Calculated properties

## rhombohedral ZnIn2S4 [R3m]
an optimally tuned hybrid (PBE-based) results
tuned percentage of short-range HF exchange: 32.5 %
second central moment of the Wannier function used in the tuning procedure: 2.28 Å²

## Rb2MoSe4 [Pnma]
an optimally tuned hybrid (PBE-based) results
tuned percentage of short-range HF exchange: 26.8 %
second central moment of the Wannier function used in the tuning procedure: 2.67 Å²